Relaxed structures from a DFT study of these cases:
- cleavage on the (001) plane of SiO2 (P41212); α-cristobalite structure
- the (001) surface of SiO2 (P41212); α-cristobalite structure, cut between atomic planes 0.79 Å apart, with O outermost on both sides

They can include metastable forms, forms that only their symmetry keeps from distorting, and reference structures, such as a clean host or a free molecule. Many lattices were held, and may come from another functional. Learned potentials proposed many of the starting structures, and made any amorphous part.

The crystal (SiO2), relaxed in r2SCAN with the lattice free:
{"group": "P4_12_12", "cell": {"a": 4.97, "c": 6.899}, "sites": [["O", "8b", 0.1114, 0.7623, 0.9326], ["Si", "4a", 0.1966, 0.1966, 0.5]]}

A slab (24 O and 12 Si atoms), relaxed in r2SCAN with the first 10 atoms held:
36
Lattice="4.9702 0 0 0 4.9702 0 0 0 32.4" pbc="T T F"
Si 3.462 3.462 13.613
O 3.667 1.931 14.078
O 3.789 4.416 14.873
Si 3.993 0.977 15.338
O 0.554 1.181 15.803
O 3.039 1.304 16.598
Si 1.508 1.508 17.063
O 1.304 3.039 17.528
O 1.181 0.554 18.322
Si 0.977 3.993 18.787
O 1.674 3.817 6.328
Si 2.953 3.445 7.042
O 3.568 1.976 7.214
O 3.839 4.422 7.956
Si 3.986 0.991 8.426
O 0.534 1.224 8.903
O 3.023 1.274 9.701
Si 1.496 1.51 10.164
O 1.329 3.047 10.632
O 1.156 0.56 11.423
Si 0.977 3.996 11.889
O 4.417 3.776 12.351
O 1.932 3.679 13.151
O 4.417 3.776 19.25
O 1.932 3.679 20.05
Si 3.462 3.459 20.511
O 3.641 1.925 20.978
O 3.814 4.408 21.769
Si 3.981 0.975 22.237
O 0.538 1.211 22.7
O 3.02 1.261 23.498
Si 1.501 1.494 23.974
O 1.354 3.033 24.445
O 1.083 0.509 25.186
Si 0.467 4.01 25.359
O 4.159 3.639 26.073

A slab (24 O and 12 Si atoms), relaxed in r2SCAN with the first 10 atoms held:
36
Lattice="4.9702 0 0 0 4.9702 0 0 0 34.9" pbc="T T F"
O 0.554 1.181 14.873
O 3.039 1.304 15.668
Si 1.508 1.508 16.133
O 1.304 3.039 16.598
O 1.181 0.554 17.393
Si 0.977 3.993 17.858
O 4.416 3.789 18.322
O 1.931 3.667 19.117
Si 3.462 3.462 19.582
O 3.667 1.931 20.047
O 3.662 3.168 6.864
Si 4.005 1.951 7.688
O 0.472 1.29 7.956
O 3.001 1.195 8.696
Si 1.492 1.488 9.194
O 1.343 3.007 9.719
O 1.159 0.526 10.441
Si 0.985 3.979 10.95
O 4.426 3.758 11.415
O 1.94 3.697 12.22
Si 3.467 3.462 12.681
O 3.654 1.93 13.15
O 3.805 4.416 13.938
Si 3.993 0.977 14.408
O 3.798 4.416 20.84
Si 3.995 0.977 21.306
O 0.553 1.203 21.769
O 3.038 1.281 22.571
Si 1.508 1.493 23.038
O 1.326 3.01 23.544
O 1.157 0.521 24.272
Si 1 3.972 24.793
O 4.461 3.682 25.289
O 2.02 3.769 26.031
Si 3.456 4.429 26.306
O 3.803 0.663 27.147

A slab (24 O and 12 Si atoms), relaxed in r2SCAN with the first 10 atoms held:
36
Lattice="4.9702 0 0 0 4.9702 0 0 0 32.4" pbc="T T F"
Si 3.462 3.462 13.613
O 3.667 1.931 14.078
O 3.789 4.416 14.873
Si 3.993 0.977 15.338
O 0.554 1.181 15.803
O 3.039 1.304 16.598
Si 1.508 1.508 17.063
O 1.304 3.039 17.528
O 1.181 0.554 18.322
Si 0.977 3.993 18.787
O 0.672 3.804 6.059
Si 4.433 3.458 6.893
O 3.774 2.021 7.167
O 3.68 4.462 7.905
Si 3.974 1 8.404
O 0.523 1.148 8.927
O 3.012 1.328 9.653
Si 1.495 1.505 10.159
O 1.275 3.035 10.623
O 1.21 0.55 11.43
Si 0.977 3.992 11.888
O 4.415 3.802 12.356
O 1.93 3.652 13.145
O 4.416 3.803 19.256
O 1.93 3.654 20.045
Si 3.462 3.463 20.512
O 3.695 1.935 20.971
O 3.76 4.421 21.778
Si 3.98 0.981 22.242
O 0.527 1.157 22.748
O 3.008 1.337 23.474
Si 1.489 1.486 23.997
O 1.194 2.993 24.496
O 1.289 0.464 25.234
Si 1.947 3.998 25.508
O 3.157 3.651 26.342

A slab (24 O and 12 Si atoms), relaxed in r2SCAN with the first 10 atoms held:
36
Lattice="4.9702 0 0 0 4.9702 0 0 0 34" pbc="T T F"
Si 3.993 0.977 14.408
O 0.554 1.181 14.873
O 3.039 1.304 15.668
Si 1.508 1.508 16.133
O 1.304 3.039 16.598
O 1.181 0.554 17.393
Si 0.977 3.993 17.858
O 4.416 3.789 18.322
O 1.931 3.667 19.117
Si 3.462 3.462 19.582
O 3.636 3.142 6.839
Si 3.993 1.942 7.683
O 0.465 1.296 7.96
O 2.994 1.19 8.701
Si 1.486 1.489 9.198
O 1.344 3.008 9.724
O 1.15 0.527 10.445
Si 0.981 3.98 10.954
O 4.422 3.755 11.417
O 1.936 3.701 12.225
Si 3.464 3.462 12.683
O 3.651 1.93 13.152
O 3.806 4.415 13.939
O 3.65 1.93 20.051
O 3.804 4.415 20.839
Si 3.991 0.977 21.307
O 0.549 1.216 21.765
O 3.033 1.27 22.573
Si 1.504 1.495 23.037
O 1.335 3.012 23.546
O 1.141 0.523 24.267
Si 0.999 3.975 24.793
O 4.461 3.675 25.289
O 2.02 3.781 26.031
Si 3.462 4.428 26.307
O 3.819 0.657 27.151

A slab (24 O and 12 Si atoms), relaxed in r2SCAN with the first 10 atoms held:
36
Lattice="4.9702 0 0 0 4.9702 0 0 0 32.4" pbc="T T F"
Si 3.462 3.462 13.613
O 3.667 1.931 14.078
O 3.789 4.416 14.873
Si 3.993 0.977 15.338
O 0.554 1.181 15.803
O 3.039 1.304 16.598
Si 1.508 1.508 17.063
O 1.304 3.039 17.528
O 1.181 0.554 18.322
Si 0.977 3.993 18.787
O 1.665 3.621 6.379
Si 2.954 4.012 7.063
O 3.565 0.513 7.217
O 3.879 3.038 7.944
Si 3.995 1.498 8.422
O 0.525 1.197 8.918
O 3.016 1.252 9.693
Si 1.497 1.512 10.168
O 1.316 3.05 10.629
O 1.173 0.564 11.432
Si 0.977 4.001 11.89
O 4.417 3.782 12.352
O 1.932 3.672 13.149
O 4.418 3.803 19.261
O 1.933 3.651 20.041
Si 3.464 3.47 20.516
O 3.739 1.957 21
O 3.738 4.441 21.779
Si 3.473 0.989 22.263
O 1.951 1.203 22.751
O 4.442 1.316 23.508
Si 0.962 0.988 24.018
O 1.053 4.421 24.51
O 1.398 1.974 25.22
Si 1.987 3.453 25.388
O 3.27 3.856 26.076

A slab (24 O and 12 Si atoms), relaxed in r2SCAN with the first 10 atoms held:
36
Lattice="4.9702 0 0 0 4.9702 0 0 0 32.4" pbc="T T F"
Si 3.462 3.462 13.614
O 3.667 1.931 14.079
O 3.789 4.416 14.874
Si 3.993 0.977 15.338
O 0.554 1.182 15.803
O 3.039 1.304 16.598
Si 1.508 1.508 17.063
O 1.304 3.039 17.528
O 1.181 0.554 18.323
Si 0.977 3.993 18.788
O 1.668 3.624 6.385
Si 2.955 4.017 7.07
O 3.564 0.519 7.223
O 3.879 3.044 7.953
Si 3.996 1.503 8.429
O 0.527 1.2 8.922
O 3.017 1.257 9.7
Si 1.497 1.516 10.172
O 1.317 3.056 10.63
O 1.172 0.569 11.437
Si 0.977 4.004 11.892
O 4.417 3.784 12.353
O 1.932 3.672 13.15
O 4.417 3.783 19.251
O 1.932 3.672 20.049
Si 3.462 3.451 20.51
O 3.657 1.916 20.964
O 3.802 4.4 21.772
Si 3.982 0.969 22.229
O 0.532 1.229 22.702
O 3.012 1.285 23.48
Si 1.511 0.982 23.973
O 1.394 4.412 24.448
O 1.079 1.966 25.178
Si 0.47 3.438 25.331
O 4.153 3.831 26.017

The crystal (SiO2), relaxed in PBEsol with the lattice free:
{"group": "P4_12_12", "cell": {"a": 5.024, "c": 7.001}, "sites": [["O", "8b", 0.1039, 0.2392, 0.8206], ["Si", "4a", 0.201, 0.799, 0.25]]}

A slab (48 O and 24 Si atoms), relaxed in r2SCAN with the first 20 atoms held:
72
Lattice="0 4.9702 0 -9.9404 0 0 0 0 32.4" pbc="T T F"
Si -6.478 3.462 13.613
Si -1.508 3.462 13.613
O -6.274 1.931 14.078
O -1.304 1.931 14.078
O -6.152 4.416 14.873
O -1.181 4.416 14.873
Si -5.947 0.977 15.338
Si -0.977 0.977 15.338
O -9.387 1.182 15.803
O -4.416 1.182 15.803
O -6.901 1.304 16.598
O -1.931 1.304 16.598
Si -8.432 1.508 17.062
Si -3.462 1.508 17.062
O -8.637 3.039 17.527
O -3.667 3.039 17.527
O -8.759 0.554 18.322
O -3.789 0.554 18.322
Si -8.963 3.993 18.787
Si -3.993 3.993 18.787
O -8.268 3.612 6.37
O -3.298 3.612 6.37
Si -6.984 4.005 7.062
Si -2.014 4.005 7.062
O -6.375 0.507 7.22
O -1.404 0.507 7.22
O -6.065 3.031 7.949
O -1.095 3.031 7.949
Si -5.946 1.491 8.425
Si -0.976 1.491 8.425
O -9.414 1.192 8.92
O -4.444 1.192 8.92
O -6.925 1.244 9.696
O -1.954 1.244 9.696
Si -8.444 1.507 10.17
Si -3.473 1.507 10.17
O -8.622 3.046 10.63
O -3.652 3.046 10.63
O -8.769 0.56 11.434
O -3.799 0.56 11.434
Si -8.963 3.997 11.891
Si -3.993 3.997 11.891
O -5.523 3.779 12.352
O -0.553 3.779 12.352
O -8.009 3.671 13.151
O -3.039 3.671 13.151
O -5.524 3.784 19.249
O -0.554 3.784 19.249
O -8.008 3.676 20.049
O -3.038 3.676 20.049
Si -6.478 3.459 20.509
Si -1.508 3.459 20.509
O -6.284 1.925 20.967
O -1.314 1.925 20.967
O -6.137 4.41 21.77
O -1.166 4.41 21.77
Si -5.959 0.978 22.23
Si -0.988 0.978 22.23
O -9.41 1.241 22.704
O -4.44 1.241 22.704
O -6.929 1.293 23.481
O -1.959 1.293 23.481
Si -8.431 0.994 23.975
Si -3.461 0.994 23.975
O -8.55 4.424 24.451
O -3.58 4.424 24.451
O -8.86 1.979 25.18
O -3.889 1.979 25.18
Si -9.469 3.451 25.339
Si -4.499 3.451 25.339
O -5.783 3.844 26.03
O -0.813 3.844 26.03

A slab (48 O and 24 Si atoms), relaxed in r2SCAN with the first 20 atoms held:
72
Lattice="0 4.9702 0 -9.9404 0 0 0 0 32.4" pbc="T T F"
Si -6.478 3.462 13.613
Si -1.508 3.462 13.613
O -6.274 1.931 14.078
O -1.304 1.931 14.078
O -6.152 4.416 14.873
O -1.181 4.416 14.873
Si -5.947 0.977 15.338
Si -0.977 0.977 15.338
O -9.387 1.181 15.803
O -4.416 1.181 15.803
O -6.901 1.304 16.598
O -1.931 1.304 16.598
Si -8.432 1.508 17.063
Si -3.462 1.508 17.063
O -8.637 3.039 17.528
O -3.667 3.039 17.528
O -8.759 0.554 18.322
O -3.789 0.554 18.322
Si -8.963 3.993 18.787
Si -3.993 3.993 18.787
O -3.862 3.779 5.969
O -1.839 2.21 7.011
Si -2.656 3.58 7.098
O -5.655 0.379 7.247
Si -4.984 3.904 7.194
O -1.523 4.697 7.312
O -6.172 2.844 7.415
Si -1.557 1.102 8.153
Si -6.202 1.478 8.291
O -3.792 3.638 8.304
O -7.678 1.142 8.804
O -0.229 1.345 8.999
O -2.756 1.091 9.206
O -5.302 1.546 9.621
Si -8.836 1.421 9.89
Si -3.832 1.577 10.28
O -8.686 2.875 10.567
O -3.468 3.033 10.842
O -8.815 0.389 11.126
O -3.796 0.583 11.547
Si -8.982 3.896 11.783
Si -3.962 4.024 11.999
O -0.561 3.747 12.332
O -5.506 3.761 12.364
O -7.985 3.686 13.045
O -3.057 3.737 13.294
O -0.572 3.718 19.108
O -5.501 3.769 19.355
O -3.021 3.695 20.037
O -8.016 3.708 20.069
Si -1.477 3.431 20.402
Si -6.497 3.559 20.617
O -1.311 1.903 20.854
O -6.331 2.096 21.275
O -0.983 4.423 21.559
O -6.201 4.581 21.834
Si -1.347 0.909 22.121
Si -6.351 1.064 22.511
O -2.817 0.94 22.78
O -0.271 1.394 23.195
O -7.685 1.14 23.402
O -5.193 1.343 23.597
Si -3.718 1.008 24.111
O -1.308 3.818 24.097
Si -9.013 1.383 24.248
O -3.688 4.612 24.986
O -8.979 2.759 25.089
O -3.171 2.107 25.155
Si -2.5 3.552 25.207
Si -0.171 3.875 25.303
O -9.296 0.276 25.39
O -1.377 3.677 26.432

A slab (48 O and 24 Si atoms), relaxed in r2SCAN with the first 20 atoms held:
72
Lattice="0 4.9702 0 -9.9404 0 0 0 0 34" pbc="T T F"
Si -8.432 1.508 14.408
Si -3.462 1.508 14.408
O -8.637 3.039 14.873
O -3.667 3.039 14.873
O -8.759 0.554 15.668
O -3.789 0.554 15.668
Si -8.963 3.993 16.133
Si -3.993 3.993 16.133
O -5.524 3.789 16.598
O -0.554 3.789 16.598
O -8.009 3.667 17.393
O -3.039 3.667 17.393
Si -6.478 3.462 17.858
Si -1.508 3.462 17.858
O -6.274 1.931 18.322
O -1.304 1.931 18.322
O -6.152 4.416 19.117
O -1.181 4.416 19.117
Si -5.947 0.977 19.582
Si -0.977 0.977 19.582
O -1.311 1.266 6.731
Si -2.481 1.157 7.915
Si -0.139 1.395 7.906
O -9.224 2.743 7.873
O -3.235 4.721 7.902
O -8.976 0.256 8.141
O -3.634 2.251 8.119
Si -3.744 3.625 8.967
Si -9.002 3.868 9.008
O -1.316 1.333 9.072
O -5.244 3.882 9.466
O -7.703 3.672 9.908
O -0.284 3.855 10.032
O -2.868 3.652 10.313
Si -6.291 3.606 10.665
Si -1.451 3.476 11.053
O -6.098 2.159 11.343
O -1.349 1.981 11.602
O -6.19 4.645 11.891
O -1.355 4.443 12.336
Si -5.922 1.115 12.563
Si -1.01 0.974 12.788
O -4.403 1.186 13.131
O -9.396 1.123 13.175
O -6.922 1.352 13.819
O -1.904 1.316 14.077
O -9.37 1.252 19.91
O -4.441 1.197 20.155
O -6.919 1.272 20.832
O -1.925 1.26 20.865
Si -8.462 1.533 21.205
Si -3.443 1.405 21.416
O -8.626 3.06 21.663
O -3.613 2.867 22.076
O -8.953 0.539 22.362
O -3.734 0.383 22.635
Si -8.582 4.057 22.928
Si -3.581 3.9 23.312
O -7.106 4.03 23.577
O -9.646 3.57 24.013
O -2.238 3.818 24.189
O -4.733 3.625 24.407
O -8.629 1.14 24.903
Si -6.213 3.958 24.913
Si -0.918 3.582 25.051
O -6.247 0.351 25.793
O -0.956 2.207 25.893
Si -7.436 1.41 26.011
O -6.767 2.856 25.95
Si -9.766 1.088 26.109
O -0.647 4.691 26.194
O -8.559 1.289 27.237
